DFT results

crystal; system; functional; remark; net Rh atom uptake per ALD cycle at 100 °C [atoms/nm²]
thermal ALD of Rh on Rh(111) from RhCl3, then H2; doses: 10 Pa for 2 s then 100 Pa for 10 s, with 5 s purges; a mean-field microkinetic model on rev-vdW-DF2 (worse than guessing on published processes); "this model missed its lab check; no growth of Rh; that may be false, as this functional puts deposition too far uphill; growth may be false, as a reactant would probably just condense"; 0.00